{"formula": "a-InGaZnO (In:Ga:Zn = 1:1:4)", "case": "Zn atom (bonded to 4 O; 3.64 Å from the defect) (the lower in coupling of 2 such) at interstitial H (charge -1; as a hydroxyl; nearest metals Ga at 2.4 Å, Ga at 2.6 Å, Ga at 2.6 Å, Zn at 2.7 Å and Zn at 2.8 Å)", "xc": "HSE06 on r2SCAN geometries", "remark": "such values missed their lab check; a learned potential made the glass; it may ionize in a larger cell; metals trap two of the electrons, and in HSE06 such forms are almost never as stable as charge +1; includes a lasting rearrangement of the glass", "⁶⁷Zn quadrupole coupling C_Q (eQV_zz/h) [MHz]": 27.3}
{"formula": "amorphous Ga-Zn oxide (Ga:Zn = 2:1)", "case": "Zn atom (bonded to 4 O; 3.18 Å from the defect) at interstitial H (charge -1; as H on metal; nearest metals Zn at 1.6 Å, Ga at 1.8 Å, Ga at 2.9 Å, Zn at 3.1 Å and Zn at 3.2 Å)", "xc": "DFT (r2SCAN)", "remark": "such values missed their lab check; a learned potential made the glass; usually not the lowest form at this charge", "⁶⁷Zn quadrupole coupling C_Q (eQV_zz/h) [MHz]": -25.4, "EFG asymmetry parameter η": 0.69}
{"formula": "amorphous indium-zinc oxide (1:5 In:Zn)", "case": "Zn atom (bonded to 4 O; 2.50 Å from the defect) at interstitial H (charge +1; as a hydroxyl; nearest metals In at 2.5 Å, Zn at 2.5 Å, Zn at 2.6 Å, Zn at 2.8 Å and Zn at 2.8 Å)", "xc": "DFT (r2SCAN)", "remark": "such values missed their lab check; a learned potential made the glass; includes a lasting rearrangement of the glass; the sign means little, as η is near 1", "⁶⁷Zn quadrupole coupling C_Q (eQV_zz/h) [MHz]": -24.5, "EFG asymmetry parameter η": 0.97}
{"formula": "a-InGaZnO (In:Ga:Zn = 2:1:2)", "case": "Zn atom (bonded to 4 O at 1.92 to 2.04 Å), quenched sample no. 7, free of defects", "xc": "HSE06 on r2SCAN geometries", "remark": "such values missed their lab check; a learned potential made the glass", "⁶⁷Zn quadrupole coupling C_Q (eQV_zz/h) [MHz]": -7.2}
{"formula": "amorphous indium-zinc oxide (2:1 In:Zn)", "case": "Zn atom (bonded to 5 O; 3.91 Å from the defect) at an O vacancy (charge 0; the missing O was bonded to 1 In and 3 Zn; nearest metals Zn at 1.9 Å, In at 2.2 Å, Zn at 2.3 Å, Zn at 2.3 Å and In at 3.3 Å)", "xc": "DFT (r2SCAN)", "remark": "such values missed their lab check; a learned potential made the glass; includes a lasting rearrangement of the glass", "⁶⁷Zn quadrupole coupling C_Q (eQV_zz/h) [MHz]": -22.3, "EFG asymmetry parameter η": 0.36}
{"formula": "a-InGaZnO (In:Ga:Zn = 3:1:2)", "case": "Zn atom (bonded to 5 O; to 6 O without the defect; 3.68 Å from the defect) at an O vacancy holding two H (charge +2; as one H on metal and a hydroxyl; the missing O was bonded to 1 In and 2 Zn; nearest metals Zn at 1.9 Å, Zn at 2.0 Å, In at 2.1 Å, In at 3.3 Å and Ga at 3.4 Å)", "xc": "DFT (r2SCAN)", "remark": "such values missed their lab check; a learned potential made the glass", "⁶⁷Zn quadrupole coupling C_Q (eQV_zz/h) [MHz]": 14.9, "EFG asymmetry parameter η": 0.27}
{"formula": "amorphous indium-zinc oxide (1:1 In:Zn)", "case": "Zn atom (bonded to 4 O at 1.92 to 2.04 Å), quenched sample no. 6, free of defects", "xc": "DFT (r2SCAN)", "remark": "such values missed their lab check; a learned potential made the glass", "⁶⁷Zn quadrupole coupling C_Q (eQV_zz/h) [MHz]": 28.9, "EFG asymmetry parameter η": 0.21}
{"formula": "amorphous indium-zinc oxide (5:1 In:Zn)", "case": "Zn atom (bonded to 3 O; to 4 O without the defect; 1.61 Å from the defect) at an O vacancy with one H 2.3 Å away (charge -1; as H on metal; the missing O was bonded to 1 In and 2 Zn; the metals nearest to the vacant site are Zn at 1.5 Å, Zn at 1.6 Å, In at 1.8 Å, In at 3.0 Å and In at 3.7 Å)", "xc": "HSE06 on r2SCAN geometries", "remark": "such values missed their lab check; a learned potential made the glass; it may ionize in a larger cell; metals trap two of the electrons, and in HSE06 such forms are almost never as stable as charge +1", "⁶⁷Zn quadrupole coupling C_Q (eQV_zz/h) [MHz]": -14.3}